Simulation summary

Q: What does r2SCAN give for F₆NbRb₃ (P1̄)?
A: The hole mass (at 9° from b) is 49 m_e.

Q: What does r²SCAN+U give for K₂Ni(SO₄)₂·6H₂O (P2₁/c)?
A: The hole mass (at 11° from a) is 5.0 m_e and the hole mass (at 11° from the normal to the ab plane) is 12 m_e.

Q: What does r²SCAN+U give for MnNbO₈P₂ (P2₁/m)?
A: The hole mass (along a) is 4.5 m_e, the hole mass (normal to the ab plane) is 14 m_e and the hole mass (along b) is 21 m_e.

Task: estimate the r²SCAN+rVV10 result for Br₇In₃S (P3m1).
Answer: hole mass (in the ab plane) 7.0 m_e and hole mass (along c) 2.7 m_e

Task: estimate the r²SCAN+rVV10 result for Cu₂PaRb₂Se₄ (C2/m).
Answer: hole mass (along b) 34 m_e

Task: estimate the r²SCAN+rVV10 result for K3Pm2TbSe6 (C2/m).
Answer: hole mass (along b) 0.52 m_e, hole mass (along a) 0.52 m_e and hole mass (normal to the ab plane) 2.8 m_e

Task: estimate the r2SCAN result for CaS₄Y₂ (Cmcm).
Answer: hole mass (along c) 0.40 m_e, hole mass (along b) 1.9 m_e and hole mass (along a) 4.0 m_e

Task: estimate the r²SCAN+rVV10 result for Br₆NpPb (R3̄).
Answer: hole mass (in the ab plane) 3.4 m_e and hole mass (along c) 2.2 m_e

Task: estimate the r²SCAN+rVV10 result for SrB2Cl8 (C2/c).
Answer: hole mass (along b) 8.5 m_e and hole mass (at 8° from a) 40 m_e

Q: What does r²SCAN+rVV10 give for Cl₆PaTl (C2/m)?
A: The hole mass (along b) is 1.2 m_e, the hole mass (at 13° from [10−1]) is 1.6 m_e and the hole mass (at 2° from [101]) is 3.4 m_e.

Task: estimate the r2SCAN result for AlBi₂Li₃ (Ibam).
Answer: hole mass (along c) 0.18 m_e, hole mass (along a) 0.33 m_e and hole mass (along b) 0.69 m_e

Task: estimate the r2SCAN result for InPd₂SbTi₂ (I4̄2d).
Answer: hole mass (in the ab plane) 1.4 m_e and hole mass (along c) 1.5 m_e

Q: What does r²SCAN+rVV10 give for AtBr₅K₂ (P1̄)?
A: The hole mass (at 24° from the normal to the bc plane) is 0.46 m_e, the hole mass (at 15° from [01−1]) is 3.8 m_e and the hole mass (at 17° from [1−1−1]) is 48 m_e.

Task: estimate the r²SCAN+rVV10 result for C₁₉H₁₄F₃OP (P1̄).
Answer: hole mass (at 22° from [10−1]) 6.8 m_e, hole mass (at 16° from b) 9.3 m_e and hole mass (at 5° from [1−11]) 24 m_e

Task: estimate the r²SCAN+rVV10 result for TbAg₃(CN)₆·3H₂O (P6₃/mcm).
Answer: hole mass (in the ab plane) 1.3 m_e and hole mass (along c) 9.6 m_e

Q: What does r²SCAN+rVV10 give for C₂₃H₂₇N₃O₃S (P1)?
A: The hole mass (at 23° from [110]) is 7.2 m_e, the hole mass (at 20° from the normal to the bc plane) is 22 m_e and the hole mass (at 23° from the normal to the ab plane) is 37 m_e.

Q: What does r²SCAN+rVV10 give for AgGaSe₂ (P4̄m2)?
A: The hole mass (in the ab plane) is 0.71 m_e and the hole mass (along c) is 0.70 m_e.

Q: What does r²SCAN+rVV10 give for C₁₈H₂₀O₈P₂Pb (C2)?
A: The hole mass (along b) is 1.7 m_e and the hole mass (along c) is 3.0 m_e.

Q: What does r²SCAN+rVV10 give for Cl₃CuNa (P1̄)?
A: The hole mass (along [011]) is 2.3 m_e.

Q: What does r2SCAN give for Na₃Rh₃S₈Ti (R3̄m)?
A: The hole mass (in the ab plane) is 2.8 m_e and the hole mass (along c) is 2.0 m_e.

Q: What does r²SCAN+rVV10 give for I₄Li₂Sr (C2/m)?
A: The hole mass (at 2° from the normal to the bc plane) is 0.74 m_e, the hole mass (along b) is 1.6 m_e and the hole mass (at 2° from c) is 5.6 m_e.

Task: estimate the r²SCAN+rVV10 result for Br₆ErIn₂K (R3).
Answer: hole mass (in the ab plane) 3.6 m_e and hole mass (along c) 3.1 m_e

Q: What does r²SCAN+rVV10 give for Br₆KRbTc (P3̄1c)?
A: The hole mass (in the ab plane) is 22 m_e and the hole mass (along c) is 5.7 m_e.

Task: estimate the r²SCAN+rVV10 result for C16H4N2S2F6 (P-1).
Answer: hole mass (at 38° from the normal to the bc plane) 5.0 m_e and hole mass (at 25° from [10−1]) 9.4 m_e

Task: estimate the r²SCAN+rVV10 result for NiP2Se6 (C2).
Answer: hole mass (at 2° from a) 0.44 m_e, hole mass (along b) 1.2 m_e and hole mass (at 2° from the normal to the ab plane) 3.8 m_e

Q: What does r²SCAN+rVV10 give for RbTl2ScBr6 (R-3)?
A: The hole mass (in the ab plane) is 1.7 m_e and the hole mass (along c) is 10 m_e.

Task: estimate the r²SCAN+rVV10 result for Br₆CuIK₂ (I4/mmm).
Answer: hole mass (in the ab plane) 0.094 m_e and hole mass (along c) 0.56 m_e

Q: What does r2SCAN give for MnRhVSe4 (P1)?
A: The hole mass (at 11° from [1−1−1]) is 1.1 m_e, the hole mass (at 6° from [01−1]) is 3.0 m_e and the hole mass (at 18° from the normal to the bc plane) is 5.0 m_e.

Q: What does r²SCAN+rVV10 give for Tl3PmAc2Se6 (C2/m)?
A: The hole mass (normal to the ab plane) is 0.24 m_e, the hole mass (along a) is 0.43 m_e and the hole mass (along b) is 0.43 m_e.

Q: What does r2SCAN give for Al₃CaO₇Y (P2₁)?
A: The hole mass (along a) is 3.8 m_e, the hole mass (along b) is 27 m_e and the hole mass (along c) is 40 m_e.

Q: What does r²SCAN+rVV10 give for MoTe₆W₂ (P6̄m2)?
A: The hole mass (in the ab plane) is 0.54 m_e and the hole mass (along c) is 2.5 m_e.

Task: estimate the r²SCAN+rVV10 result for Cs₂Se₄SrTh (P2/m).
Answer: hole mass (along b) 0.78 m_e, hole mass (at 19° from [101]) 0.96 m_e and hole mass (at 12° from [10−1]) 1.9 m_e